Calculated properties

Task: estimate the HSE06 result for antimony at the aluminum position in Al7 B1 N8 in Cm, #8 (chemically ordered alloy, 4b site, 4 N neighbors, mean bond length 1.90 Å) (remark: a charge may not be stable; the host's gap may be too narrow).
Answer: transition level above valence band (+2/+1) 2.76 eV, transition level below conduction band (+2/+1) 2.30 eV, transition level above valence band (+1/0) 2.78 eV and transition level below conduction band (+1/0) 2.27 eV

Task: estimate the B2GP-PLYP-D3(BJ)//ωB97X-D3(BJ) result for gaseous ZnCl2(PH3) (name: dichloro(phosphine)zinc) (remark: not checked against measurements; DFT may falsely share the charge between the ion's pieces).
Answer: adiabatic ionization energy (the cation is in loosely held pieces) 9.52 eV

Q: What does RPBE//rev-vdW-DF2 give for surface-bound AlClI on aluminum-terminated Al₃Ta(110) (remark: the same calculation in rev-vdW-DF2 missed its lab check)?
A: The formation energy (against Al(s), HCl(g), HI(g) and H2(g)) is -2.63 eV.

Task: estimate the r2SCAN result for an O atom (of a hydroxyl; neighbours Zn at 1.94 Å (which has 4 O), Ga at 2.13 Å (5 O), In at 2.39 Å (6 O); H at 0.991 Å; 0.99 Å from the defect) at interstitial H (charge -1; as a hydroxyl; nearest metals Zn at 2.1 Å, Ga at 2.3 Å, Ga at 2.5 Å, In at 2.9 Å and In at 3.2 Å) in InGaZnO₄ (amorphous, quench rate = 270 K/ps) (remark: such values missed their lab check; a learned potential made the glass; metals trap two of the electrons, and in HSE06 such forms are almost never as stable as charge +1; includes a lasting rearrangement of the glass; the sign means little, as η is near 1).
Answer: quadrupole coupling C_Q of ¹⁷O 4.77 MHz and field-gradient asymmetry η 0.79

Q: What does HSE06 ΔSCF on r2SCAN+rVV10 geometries give for a surface Si atom (bonded to 3 Si, and to Al of the adsorbate; 0.2 Å below the adsorbate-free surface's top heavy atom) beside intact adsorbed AlEt3 on Si(100)-p(2×2) (clean, buckled dimers) (at a coverage of 0.85/nm²) (remark: its lab check passed, but had no case like this; at best metastable, as a reacted form is lower)?
A: The core-level Si 2p3/2 binding energy (from the vacuum level of the adsorbate-free surface, calibrated to one measured line) is 103.91 eV and the core-level Si 2p3/2 binding-energy shift (relative to the substrate's own line) is -0.38 eV.

Q: What does B2GP-PLYP-D3(BJ)//ωB97X-D3(BJ) give for the gas-phase ion-pair formation e⁻ + SnCl2(NHMe2) → SnCl(NHMe2)⁺ + Cl⁻ + e⁻ (remark: not checked against measurements)?
A: The thermochemical threshold energy at 0 K is 6.57 eV.

Task: estimate the r2SCAN+rVV10 result for a Si atom (in F3Si; bonded to 3 F, and to Ru of the surface) of reacted SiF4 (split into F3Si (on Ru) and F (on Al and Ru)) on bare RuAl(110) (coverage 1.00 per nm²) (remark: other products may be lower).
Answer: shortest bond length Si-F 1.59 Å, longest bond length Si-F 1.66 Å, bond length Si-Ru (to the surface) 2.33 Å and height above the adsorbate-free surface's top heavy atom 2.2 Å

Task: estimate the HSE06 result for Mg on Hf's site next to interstitial Cu in monoclinic HfO2 in P21/c (in its lowest form at each charge) (remark: not checked against measurements).
Answer: change in formation energy at a hydrostatic volume change of -1.5% (charge +1, Fermi level at the valence band top) 77 meV, change in formation energy at a hydrostatic volume change of +1.5% (charge +1, Fermi level at the valence band top) -88 meV, change in formation energy at -2% biaxial strain in the (001) plane (charge +1, Fermi level at the valence band top) 104 meV, change in formation energy at +2% biaxial strain in the (001) plane (charge +1, Fermi level at the valence band top) -174 meV, change in formation energy at -1% strain under uniaxial stress along [100] (charge +1, Fermi level at the valence band top) 54 meV and change in formation energy at +1% strain under uniaxial stress along [100] (charge +1, Fermi level at the valence band top) -57 meV

Task: estimate the PBE0-D3(BJ)//ωB97X-D3(BJ) result for gaseous SnMe (name: methyltin) (remark: not checked against measurements).
Answer: vertical ionization energy 6.80 eV, adiabatic ionization energy 6.78 eV, vertical electron affinity 0.89 eV, adiabatic electron affinity 0.94 eV and anion vertical detachment energy 0.96 eV

Q: What does B2GP-PLYP-D3(BJ)//ωB97X-D3(BJ) give for the gas-phase dissociative ionization e⁻ + ZnEtCl → ZnEt + Cl⁺ + 2 e⁻ (remark: not checked against measurements)?
A: The thermochemical threshold energy at 0 K is 17.46 eV.

Q: What does r2SCAN on r2SCAN+rVV10 geometries give for one N2 molecule in Al₂SiO₅ (amorphous) (most stable location in one simulation box, center-to-nearest-atom distance in undisturbed glass: 2.48 Å, shortest contact: N···O 2.48 Å) (remark: not checked against measurements; a learned potential made the glass)?
A: The solution energy (from the free gas, negative if bound) is 1.11 eV.

Q: What does harmonic transition-state theory on optB88-vdW//rev-vdW-DF2 give for *CH₃C(O)NCH → *CH₃C(O)NC + *H over Cu(111) (remark: the same calculation in rev-vdW-DF2 missed its lab check on barriers)?
A: The log10 of the forward rate constant in s⁻¹ (200 °C) is 6.5, the log10 of the forward rate constant in s⁻¹ (300 °C) is 7.9, the log10 of the forward rate constant in s⁻¹ (400 °C) is 8.9 and the log10 of the backward rate constant in s⁻¹ (300 °C, per site at unit coverages) is 6.8.

Task: estimate the transition-state theory on r2SCAN+rVV10 result for the reaction N-H* + Ru(cymene)(chd) → N-Ru(cymene)(chd·H)* (Ru(cymene)(chd) = (1,3-cyclohexadiene)(p-cymene)ruthenium) at a full inhibitor layer of acetylacetone (enol) (bound by Hacac + NH2* → C5H7O2* + NH3; 3.4 per nm²), less one molecule per cell, on amorphous Si₃N₄ surface with 4.3 NH₂ nm⁻² and 4.3 NH nm⁻² (A = 1.16 nm², P = 10 Pa) (remark: not checked against measurements; a by-product's leaving isn't counted; a higher saddle may lie on the way; a spectator ligand has slipped on or left its metal; crowded by its periodic images; from a constrained structure, not a true saddle; its edge-sharing tetrahedra may be unusually reactive; one patch of a glass that a learned potential made; other bonds change too; the slab has a lower form; with estimated vibrations).
Answer: log10 of the net rate per site in s⁻¹, ignoring competing reactions (150 °C) -47.7, log10 of the net rate per site in s⁻¹, ignoring competing reactions (250 °C) -38.8 and log10 of the net rate per site in s⁻¹, ignoring competing reactions (350 °C) -32.7

Task: estimate the r2SCAN with half a core hole result for an O atom (neighbours Zn at 1.90 Å (which has 4 O), Zn at 1.96 Å (4 O), In at 2.18 Å (5 O), In at 2.44 Å (6 O); 1.56 Å from the defect) at an O vacancy (charge +2; the missing O was bonded to 3 In and 2 Zn; nearest metals In at 2.0 Å, In at 2.4 Å, Zn at 2.5 Å, Zn at 2.7 Å and In at 2.7 Å) in amorphous InZnO_x (In/Zn = 1/1) (1 eV broadening applied, energy calibrant: measured ZnO peak) (remark: such values missed their lab check; a learned potential made the glass).
Answer: onset of the O K-edge absorption (where the cross-section reaches 0.25 Mb) 531.54 eV, centroid of the O K-edge absorption (over 528 to 548 eV) 538.45 eV, peak energy of the O K-edge absorption (1st of 2 peaks) 533.2 eV and peak energy of the O K-edge absorption (2nd of 2 peaks) 537.4 eV

Task: estimate the transition-state theory on RPBE result for a single Co adatom on Co(0001) with 1/4 ML of adsorbed C (remark: not checked against measurements; the added element's arrangement is assumed).
Answer: rate per path of hopping in the easiest direction (25 °C) 0.023 s⁻¹, rate per path of hopping in the easiest direction (100 °C) 20 s⁻¹, rate per path of hopping in the easiest direction (250 °C) 44000 s⁻¹ and rate per path of hopping in the easiest direction (400 °C) 3.2e+06 s⁻¹

Task: estimate the TASK on r2SCAN geometries result for Si (Fd-3m) doped with 0.463 at.% substitutional Ga (2.3×10²⁰ cm⁻³) (neutral dopants in a periodic supercell, undoped r2SCAN lattice parameters, without SOC) (remark: the same calculation in HSE06 missed its lab check).
Answer: optical effective mass (undoped host with as many holes in rigid bands) 0.305 m_e and unscreened plasma energy (undoped host with as many holes in rigid bands) 1.02 eV

Q: What does scalar-relativistic MP2 give for the Cu + Ir system (two neutral atoms in free space) (lowest-lying state found, central collision (b = 0), energy in the centre-of-mass frame) (remark: not checked against measurements; lacks spin-orbit coupling, which matters here)?
A: The distance of closest approach (at 1 eV) is 1.804 Å, the distance of closest approach (at 3 eV) is 1.711 Å, the distance of closest approach (at 10 eV) is 1.535 Å, the distance of closest approach (at 30 eV) is 1.331 Å and the distance of closest approach (at 100 eV) is 1.090 Å.

Task: estimate the optB88-vdW//rev-vdW-DF2 result for Al(CH₃)₃ coadsorbed with a pre-existing acetylacetonate adlayer (1.2 acac per nm²) on an Al/Ni-terminated NiAl(110) slab (1.64 nm² cell, acac: acetylacetonate) (remark: the same calculation in rev-vdW-DF2 missed its lab check on clean surfaces; the clean surface's cell may differ in width).
Answer: change in adsorption energy from the clean surface (positive if weaker) -0.16 eV

Q: What does PBEsol on HSE06 geometries give for a vacancy of Ga next to interstitial H in zinc-blende GaAs in F-43m (charge 0, spin 1, about Cs symmetry, nucleus: As with 3 Ga at 2.44 to 2.47 Å, 3.68 Å from the atom with the most spin) (remark: the ground state is unsure; not a gapped ground state in this method; the isotropic part lacks core polarization; in a test radical the isotropic part was over 25% off the all-electron value)?
A: The isotropic ⁷⁵As hyperfine coupling a is 103 MHz and the axial ⁷⁵As hyperfine coupling b (A∥ = a + 2b) is 16.8 MHz.

Task: estimate the LAK on r2SCAN geometries result for an In atom (bonded to 6 O; 3.51 Å from the defect) at an O vacancy holding two H (charge 0; as two H on metals; the missing O was bonded to 4 In; nearest metals In at 1.9 Å, In at 2.2 Å, In at 2.4 Å, In at 2.4 Å and Ga at 3.4 Å) in amorphous In-Ga-Zn oxide (In:Ga:Zn = 3:1:2) (remark: such values missed their lab check, which had only other elements; a learned potential made the glass).
Answer: quadrupole coupling C_Q of ¹¹⁵In -247 MHz

Q: What does LC-ωPBE-D3(BJ)/SMD//B3LYP-D4 give for Si–Si bond scission in Si(OH)₃-SiH₃ (Si cluster model) by aqueous F⁻ in the presence of NH₄⁺ (3 more waters included explicitly, 1 mol dm⁻³ etchant with its components already associated, proceeds associatively) (remark: this method missed its lab check)?
A: The Gibbs energy barrier at 25 °C (largest rise from the reactants or any minimum reached first) is 74.8 kJ/mol and the log10 of the Eyring rate per bond in s⁻¹ (25 °C, 1 mol/L of preassociated etchant) is -0.3.

Q: What does r2SCAN+rVV10 give for a surface Si atom (bonded to O and 2 C, and to O of the adsorbate; 1.3 Å below the adsorbate-free surface's top heavy atom) beside reacted hexafluoroacetylacetone (enol) (turned into C6H5F6O2 (with CH3 from the slab, on Si)) on α-cristobalite SiO2(101) with 2.4 OSiMe3 and 2.4 OH per nm² (coverage 0.61 per nm²) (remark: one of several forms of this termination; other products may be lower)?
A: The bond length Si-O is 1.65 Å, the bond length Si-C is 1.85 Å and the bond length Si-O (to the adsorbate) is 1.66 Å.

Q: What does HSE06 on r2SCAN geometries give for a Zn atom (bonded to 4 O; to 5 O without the defect; 2.43 Å from the defect) at an O vacancy (charge +2; the missing O was bonded to 3 In and 2 Zn; nearest metals Zn at 2.2 Å, In at 2.4 Å, In at 2.4 Å, Zn at 2.4 Å and In at 2.6 Å) in amorphous InZnO_x (In/Zn = 1/2) (remark: such values missed their lab check; a learned potential made the glass)?
A: The quadrupole coupling C_Q of ⁶⁷Zn is 20.5 MHz.

Task: estimate the PBE0-D3(BJ) result for the gas-phase reaction TeH(OMe) → Te + MeOH (remark: not checked against measurements; the products need a change of spin).
Answer: activation enthalpy at 298 K (one step) 155.2 kJ/mol and activation entropy at 298 K and 1 bar (one step) -7 J/(mol K)

Task: estimate the r2SCAN-D4/SMD//B3LYP-D4 result for the aqueous cleavage of the Si-O bond of Si(OH)2(O⁻)-OSiH3 (a cluster model of SiO2 in an alkali) by HF (3 additional explicit water molecules, 1 M etchant, associative mechanism) (remark: this method missed its lab check).
Answer: Gibbs energy of the reactant complex relative to the separated reactants (25 °C) -53.0 kJ/mol, Gibbs energy of the first transition state relative to the separated reactants (Si-F forms, 25 °C) -29.3 kJ/mol, Gibbs energy of the intermediate relative to the separated reactants (adduct, 25 °C) -36.7 kJ/mol, Gibbs energy of the second transition state relative to the separated reactants (Si-O breaks, 25 °C) -8.5 kJ/mol and Gibbs energy of the product complex relative to the separated reactants (25 °C) -48.5 kJ/mol

Task: estimate the rev-vdW-DF2 with HSE06 band edges result for manganese at the aluminum position in Al1 N1 (chemical potentials referenced to the elemental phases) (remark: not checked against measurements).
Answer: formation energy with Fermi level in mid gap 3.66 eV and most stable charge with Fermi level in mid gap 0.00 e

Task: estimate the r2SCAN-D4//ωB97X-D3(BJ) result for neutral loss of NH₂ on electron ionization of gaseous Nb(NH₂)₂ (products: Nb(NH₂)⁺ + NH₂ + 2 e⁻) (remark: not checked against measurements).
Answer: thermochemical threshold energy at 0 K 10.57 eV

Q: What does rev-vdW-DF2 give for cyclo-C(C)CCC(C)CHCH_ads at the Ru(101̄5) surface?
A: The shortest bond from adsorbate C to surface Ru is 2.04 Å and the longest C-C bond length within the adsorbate is 1.48 Å.

Q: What does LAK on r2SCAN geometries give for Mg-doped InAs (F-43m, 6.25% of In sites substituted, 1.1×10²¹ cm⁻³) (regular array of uncharged dopant atoms, r2SCAN+rVV10-optimized cell of the undoped host, spin-orbit effects omitted) (remark: the same calculation in HSE06 missed its lab check)?
A: The theoretical change in the band gap on doping (between the host-like band edges) is 0.137 eV.

Q: What does transition-state theory on ωB97M-V//r2SCAN+rVV10 give for the reaction Mo(CO)6 → Mo(CO)5* + CO at a full inhibitor layer of HCOOH (bound by HCOOH + OH* → CHO2* + H2O; 4.5 per nm²) on a-Al₂O₃ with a surface OH coverage of 7.2 per nm² (A = 1.11 nm², P = 10 Pa) (remark: not checked against measurements; from a constrained structure, not a true saddle; one patch of a glass that a learned potential made; the slab has a lower form; with estimated vibrations)?
A: The log10 of the net rate per site in s⁻¹, ignoring competing reactions (150 °C) is -20.0, the log10 of the net rate per site in s⁻¹, ignoring competing reactions (250 °C) is -16.1 and the log10 of the net rate per site in s⁻¹, ignoring competing reactions (350 °C) is -13.5.

Task: estimate the PBEsol ΔSCF on r2SCAN+rVV10 geometries result for a C atom (in C2H3O2; bonded to 3 H and C) of reacted acetic acid (split into C2H3O2 (on Zr) and H (on O)) on bare monoclinic-phase ZrO₂ (1̄11) substrate (at a coverage of 0.75/nm²) (remark: not checked against measurements; other products may be lower).
Answer: core-level C 1s binding-energy shift (relative to C bonded to 3 H and C in gaseous AcOH) -0.89 eV

Task: estimate the LAK on r2SCAN geometries result for an In atom (with a share of the trapped electrons; neighbours O at 2.09, 2.14, 2.24, 2.31 and 2.59 Å; nearest metal In at 2.82 Å; 3.92 Å from the defect) at interstitial H (charge -1; as a hydroxyl; nearest metals Ga at 2.4 Å, Ga at 2.5 Å, In at 2.6 Å, Ga at 2.7 Å and In at 2.9 Å) in amorphous In-Ga-Zn oxide (In:Ga:Zn = 1:4:1) (remark: such values missed their lab check, which had only other elements; a learned potential made the glass; metals trap two of the electrons, and in HSE06 such forms are almost never as stable as charge +1; includes a lasting rearrangement of the glass; the sign means little, as η is near 1).
Answer: quadrupole coupling C_Q of ¹¹⁵In 175 MHz and field-gradient asymmetry η 0.86